## Ga2In2NAs3 [P3m1]
DFT-r2SCAN results
a: 3.974 Å
length of lattice vector c: 13.22 Å
theoretical density: 5.580 g/cc
average nearest-neighbor distance: 2.370 Å

## PbMgZn2Te4 [P3m1]
DFT-PBEsol results
average volume per atom: 33.0 Å3/atom

## PdO2F2 [P-1], at 1 GPa
HSE06+D3 results
computed min. direct gap: 2.358 eV

## Al3In2NP4 [R3m]
PET-MAD-S 1.6 (machine-learned potential) results
elastic stiffness c11: 68.27 GPa
elastic stiffness c12: 119.6 GPa
elastic stiffness c13: 47.18 GPa
elastic stiffness c33: 184.1 GPa
elastic stiffness c44: 30.33 GPa

## ScGaAl2O6 [P-3m1], -3% uniaxial strain along [0001]
PBE0 results
computed E_gap: 5.94 eV

## CSe2 [P42/mnm]
M08-SO results
computed min. direct gap: 5.179 eV

## Ni5Li [Cmmm]
MACE-MPA-0 (machine-learned potential) results
elastic-constant Debye temperature T_D: 441.7 K

## CrO [P42/mmc], -2.4% biaxial strain in the (001) plane
DFT-HSE06 results
computed E_gap: 3.04 eV

## InSO3H [P-1], with the lattice vectors of InSeO3H
DFT-PBEsol results
optical transition energy (median): 6.819 eV

## ScK3H2F4 [C2/m]
r2SCAN+rVV10 results
average volume per atom: 17.3 Å3/atom

## InScTe3 [Cmc21], uniaxial strain ε = -1.5% along [100]
M08-HX results
computed min. direct gap: 3.704 eV

## Mn3Pt [P63/mmc]
SCAN+rVV10 results
DOS within ~0.2 eV of E_F: 0.440 states/eV per atom